Simulation summary

Sb2Te3, sheet, +1.6% uniaxial strain along a shortest lattice vector
functional: LDA
lowest ω_opt(Γ) (< 0 if imaginary): 50.39 cm⁻¹

AlGa2InSe4 (space group P3m1), -1% (0001) biaxial strain
functional: PBE+D4
m_h* (harmonic average over directions): 0.325 m_e

CoMn2Ni12Pd (space group I4/mmm)
functional: WC
net magnetization: 0.95 μ_B/atom

AlBN2 (space group P3m1)
functional: PBE
crystal density: 3.267 g/cc
average distance from each atom to its closest neighbor: 1.649 angstrom
unit-cell edge length a: 2.871 angstrom
cell parameter along the c axis: 4.687 angstrom
average of the 4 shortest interatomic distances from the B site: 1.687 angstrom

molybdenum diselenide (MoSe2), isolated sheet, +1.2% in-plane uniaxial strain perpendicular to the shortest lattice vector
functional: LDA
ionization potential (IP): 5.42 eV

aluminum tantalate (AlTaO4) (space group C2/m), +0.75% (001) biaxial strain
functional: PBE
remark: doubtful
electron band mass: 1.32 m_e

Mo4SSe5Te2 (space group P3m1), +0.8% biaxial strain in the (0001) plane
functional: PBE+D3(BJ)
remark: doubtful: the gap is so narrow that the bands may be inverted
m_h* (harmonic average over directions): 0.900 m_e

MoN6W5 (space group P-6m2), +1.5% (0001) biaxial strain
functional: PBE
unit-cell edge length a: 2.913 angstrom
cell parameter along the c axis: 17.24 angstrom
crystal density: 14.40 g/cc
average distance from each atom to its closest neighbor: 2.199 angstrom
minimum first-shell coordination distance d_min of Mo: 2.251 angstrom
maximum distance from Mo to its first-shell neighbors: 2.251 angstrom

Zr3TiO8 (space group P-43m)
functional: PBEsol+U
calculated smallest direct gap: 3.636 eV

BaCaHf2O6 (space group I-42m)
functional: r2SCAN
calculated VBM–CBM gap: 4.69 eV

antifluorite sodium sulfide (space group Fm-3m)
functional: GW (G0W0 from LDA)
calculated VBM–CBM gap: 4.16 eV

Ga2NP (space group P-3m1), lattice parameters set to Al2NP values
functional: LDA (VWN)
density of states within about 0.2 eV of the Fermi energy: 0.292 states/eV per atom
mean magnitude of the group velocity on the Fermi surface: 10.14 10⁵ m/s

Li4NaS4Tl3 (space group P-43m)
functional: PET-OMAD-S+D3(BJ) (machine-learned potential)
remark: without LO-TO splitting
highest-frequency Γ mode without LO–TO splitting: 256 cm⁻¹

CrO3V (space group R3)
functional: PBE+rVV10L
net magnetization: 0.46 μ_B/atom

AlAsIn2Sb2 (space group Pm), -0.5% (010) biaxial strain
functional: PBE
strain-induced change in total energy: 0.458 meV/atom
average in-plane stress (σ_xx + σ_yy)/2 (tensile > 0): -0.454 GPa

CoCuGd4O8 (space group Cmmm)
functional: PBE+U
volume: 12.7 Å3/atom

Ge6Mg6Mn16Si (space group Fm-3m)
functional: PBE
unit-cell edge length a: 11.92 angstrom

SrAl2TiO6 (space group R32)
functional: SevenNet-0 (machine-learned potential)
formation energy from the elements: -2.84 eV per atom

C2Ge2Si3Sn (space group Pmm2), +2.4% (001) biaxial strain, out-of-plane dimension fixed
functional: PBEsol
density of states within about 0.2 eV of the Fermi energy: 0.302 states/eV per atom
average in-plane stress (σ_xx + σ_yy)/2 (tensile > 0): 5.036 GPa

GeSi2Sn (space group P3m1), +2% (0001) biaxial strain, out-of-plane dimension fixed
functional: PBE
lowest ω_opt(Γ) (< 0 if imaginary): 59.65 cm⁻¹

magnesium iodide (MgI2) (space group R-3m), +3% (0001) biaxial strain, out-of-plane dimension fixed
functional: HSEsol
calculated smallest direct gap: 4.299 eV

Al10NbW (space group P312)
functional: r2SCAN
formation energy from the elements: -0.22 eV per atom

ZrSnSe4, sheet, +1% uniaxial strain along a shortest lattice vector, other dimensions held
functional: PBEsol
vacuum work function: 5.88 eV

Al2CoPt (space group P4/mmm)
functional: PBE
formation energy from the elements: -0.74 eV per atom